Computed values

Formula  Symmetry  Case  Functional  Bulk elastic modulus [GPa]  expt.
ScCuSeS  P3m1  -  r2SCAN meta-GGA  83  -
CrAuO$_{4}$  P$\bar{1}$  -  r²SCAN+U  118  -
Ag2CuPS4  I-4  -  r2SCAN meta-GGA  67  -
Sr$_{2}$AsI  R$\bar{3}$m  -  r²SCAN+rVV10  31  -
TiV5  P-1  -  GGA-PBEsol  176  -
Cu$_{3}$Ho$_{2}$RbS$_{5}$  Cmcm  -  r²SCAN+rVV10  65  -
Ca$_{3}$SbN  Pm$\bar{3}$m  -  r2SCAN meta-GGA  63  -
Co$_{5}$Ti$_{4}$Mg  P4/mmm  -  r2SCAN meta-GGA  130  -
MnZn$_{3}$S$_{4}$  P3m1  -  r2SCAN meta-GGA  73  -
Sc$_{2}$Ba$_{3}$O$_{5}$Cl$_{2}$  I4/mmm  -  r2SCAN meta-GGA  73  -
Cs2Na4Co2O5  P42/mnm  -  r²SCAN+rVV10  49  -
Al$_{2}$PbO$_{5}$  Cmcm  -  r2SCAN meta-GGA  152  -
HfZr3C2  P-3m1  -  GGA-PBEsol  126  -
Ga$_{2}$Si$_{2}$O$_{7}$  C2/c  -  r2SCAN meta-GGA  129  -
sodium aluminium hydride (NaAlH$_{4}$)  I4$_{1}$/a  -  r2SCAN meta-GGA  21  -
Li4MgGe  P6/mmm  -  r2SCAN meta-GGA  33  -
Cu7Si  Fm-3m  -  r2SCAN meta-GGA  167  -
Al$_{3}$Fe$_{7}$  C2/m  -  r2SCAN meta-GGA  150  -
ZnZr$_{2}$C  P6$_{3}$/mmc  -  r2SCAN meta-GGA  117  -
LaFeSi  P4/nmm  no spin  r2SCAN meta-GGA  56  -
h-yttrium indium oxide  -  -  r²SCAN+rVV10  162  -
barium zinc oxysulfide (BaZnOS)  Cmcm  -  r2SCAN meta-GGA  67  -
AlPt$_{5}$Sb  P4/mmm  -  r2SCAN meta-GGA  200  -
AlZn$_{2}$AgSe$_{4}$  I$\bar{4}$2m  -  r2SCAN meta-GGA  63  -
NaPrTe2  R-3m  -  r²SCAN+rVV10  32  -
Sr2HfS4  Pbam  -  r²SCAN+rVV10  60  -
CaSrGe  Pnma  -  r2SCAN meta-GGA  36  -
BaAu3Ge  P4/nmm  -  r2SCAN meta-GGA  73  -
1T-GeS2  P-3m1  -  r²SCAN+rVV10  42  GeS2 (amorphous): bulk modulus = 13.5 GPa
Na$_{2}$GeS$_{3}$  P2$_{1}$/c  -  r²SCAN+rVV10  23  -
calcium ferrite-type Ti$_{2}$NaO$_{4}$  -  -  r2SCAN meta-GGA  157  -
RaSbO$_{2}$Cl  Cmcm  -  r²SCAN+rVV10  49  -